DFT results

Calculations on substitutional N at the O site in a-InGaZnO with In:Ga:Zn = 3:1:1 (at the oxygen site whose three bonds to indium measured 2.09, 2.12 and 2.15 Å before defect formation) with DD-PBE0 (remark: a learned potential made the glass; not checked against measurements, and a related check on crystals missed; one site in one model) yield a (+1/-1) charge transition level below the CBM of 0.73 eV and a (+1/-1) charge transition level above the VBM of 2.38 eV. Calculations on an O atom (bonded to 2 In and 1 Ga; 2.95 Å from the defect) at an O vacancy (charge 0; the missing O was bonded to 2 In and 1 Ga; nearest metals Ga at 1.6 Å, In at 2.0 Å, In at 2.6 Å, In at 2.9 Å and In at 3.7 Å) in a-InGaO (In:Ga = 3:1) with DFT (r2SCAN) (remark: not checked against measurements; a learned potential made the glass; with the core hole its sign may differ) yield an O 1s XPS binding energy shift (initial-state approximation) referenced to the mean of all O sites in the defect-free film of -0.12 eV and an initial-state oxygen 1s core-electron binding energy minus that of the same atom without the defect of -0.02 eV. Calculations on *MoCl$_4$ → *MoCl$_3$ + *Cl on Mo(110) predosed with chlorine to 8.0 atoms nm⁻² (surface cell area 1.12 nm²) with rev-vdW-DF2 (remark: this method missed its lab check on clean surfaces' barriers; the barrier may be far too high, as the path may not begin at the reactant's lowest pose; any barrier to entering the layer is left out) yield a transition-state energy relative to the gas-phase reactant of -0.32 eV. With LAK ΔSCF on r²SCAN geometries, we obtain for an O atom (neighbours Zn at 1.95 Å (which has 5 O), Zn at 2.00 Å (4 O), In at 2.05 Å (6 O); 3.69 Å from the defect) at an O vacancy holding one H (charge -1; as H on metal; the missing O was bonded to 1 In and 2 Zn; nearest metals Zn at 1.9 Å, In at 2.2 Å, Zn at 2.4 Å, Ga at 3.0 Å and Zn at 3.5 Å) in InGaZnO$_4$ in the amorphous phase (remark: not checked against measurements; a learned potential made the glass; metals trap two of the electrons, and in HSE06 such forms are almost never as stable as charge +1; without the cell's charged background, about 0.2 eV higher per unit of positive charge) an O 1s core-level shift (CLS) from the mean O binding energy in the pristine film of -1.11 eV. Calculations on 1,3-dimethylimidazol-2-ylidene adsorbed on amorphous HfO2 with 6.7 OH per nm² (coverage 0.84 per nm², intact) with r²SCAN+rVV10 (remark: one small patch, and a learned potential made the glass) yield a distortion energy of the surface on adsorption of 0.45 eV, an adsorbate distortion energy of 0.06 eV, an adsorbate-surface interaction energy E$_{int}$ at the adsorbed geometry of -2.23 eV and a non-local van der Waals contribution to the adsorption energy of -0.53 eV. With r²SCAN molecular dynamics, we obtain for one impact of a neutral 50 eV Ar atom on amorphous SiO2 with 1.4 free OH per nm² (incident at 30° from the normal, on a line that passes 1.84 Å from O 1.0 Å below the top and 1.53 Å from O 2.8 Å below the top, slab at 0 K, depths below the host's highest atom, negative above it) (remark: one trajectory, not a mean; a learned potential made the glass) a kinetic energy of the target slab 130.6 fs into the simulation of 10.42 eV and a kinetic energy of the target slab 171.1 fs into the simulation of 6.42 eV. Calculations on perovskite CaTiO$_3$:Nb,N (1 Nb_Ti + 1 N_O per 8 f.u.) (energetically preferred among sampled configurations, mechanically free, P1 structure) with r²SCAN+rVV10 (remark: not checked against measurements) yield an effective CN of Ti atoms of 5.9, a max. Ti displacement from ideal site of 0.09 Å, an avg. bond distance for Nb of 1.982 Å, a shortest nearest-neighbour bond length at Nb sites of 1.848 Å, an effective CN of Nb atoms of 5.6 and a max. Nb displacement from ideal site of 0.14 Å. Calculations on gaseous SiF3SiF2 with ωB97M-V//ωB97X-D3(BJ) (remark: not checked against measurements) yield an adiabatic electron affinity of 2.70 eV. With PBE0-D3(BJ)/SMD//B3LYP-D4 with 12 explicit outer waters, we obtain for the aqueous half-reaction [AsO(OH)3] + 2 e⁻ ⇌ [AsO2(OH)]²⁻ + H2O (remark: the method's mean absolute error on like measurements is 0.19 V) a standard reduction potential E° versus the standard hydrogen electrode of -0.17 V. Calculations on an isolated pair of neutral Co and Hf atoms (lowest electronic state found, head-on collision, by centre-of-mass energy) with scalar-relativistic Hartree-Fock (remark: not checked against measurements) yield a distance of closest approach at 300 eV of 0.841 Å, a distance of closest approach at 1000 eV of 0.637 Å and a distance of closest approach at 3000 eV of 0.4627 Å. Calculations on P42/nmc-phase ZrO$_2$ (tetragonal) (lattice-matched to the polar phase's (011) plane under +2% biaxial strain, in its own preferred orientation by energy) with DFT (LDA) (remark: not checked against measurements; the tetragonal cell is distorted, and is tetragonal only on average; the atoms moved further after the cell was relaxed, which leaves some stress) yield a shortest lattice parameter of the pseudocubic cell of 5.032 Å, a middle pseudocubic lattice parameter of 5.033 Å and a longest pseudocubic lattice parameter of 5.318 Å. With harmonic transition-state theory on optB88-vdW//rev-vdW-DF2, we obtain for the surface reaction CH$_2$C(O)O_ads → CH$_2$_ads + CO$_2$_ads over Cu(111) (remark: the same calculation in rev-vdW-DF2 missed its lab check on barriers) a log10 of the forward rate coefficient in s⁻¹ at 200 °C of 3.1, a log10 of the forward rate coefficient in s⁻¹ at 300 °C of 5.1, a log10 of the forward rate coefficient in s⁻¹ at 400 °C of 6.5 and a log10 k$_b$ (s⁻¹ per site, unit coverages) at 300 °C of 6.2.